Simulation summary

Within DFT (r2SCAN), CuAuBe4 (F-43m, no. 216) is found to have a states at the Fermi level of 0.13 per eV per atom.